* GaAlCl6 (Cm): r2SCAN+D4 formation energy per atom -1.56 eV per atom
* ClCo2F5 (C2): r2SCAN meta-GGA formation energy per atom -1.88 eV per atom
* FeNbO6Sr2 (Cmmm): r2SCAN+U formation energy per atom -2.92 eV per atom
* La2RhIrGe2 (P-4m2): r2SCAN meta-GGA formation energy per atom -0.90 eV per atom
* BaCuScTe3 (Cmcm): DFT (PBE) formation energy per atom -1.16 eV per atom
* La3N5W (I4/mcm): r2SCAN+rVV10 formation energy per atom -1.50 eV per atom
* AgI4MnNa (I-4): r2SCAN meta-GGA formation energy per atom -0.83 eV per atom
* PbS6Ta3 (P63/mcm): r2SCAN meta-GGA formation energy per atom -1.19 eV per atom
* CsS3Ta (Cmc21): r2SCAN meta-GGA formation energy per atom -1.37 eV per atom
* cubic antifluorite Cl6IrK2: r2SCAN+rVV10 formation energy per atom -1.48 eV per atom; vs measured: formation enthalpy = -1197 kJ/mol (single crystal, 298 K)
* BaSn2Zn2 (P4/nmm): DFT (PBE) formation energy per atom -0.42 eV per atom
* CaLuP2Pt2 (P63/mmc): r2SCAN meta-GGA formation energy per atom -1.35 eV per atom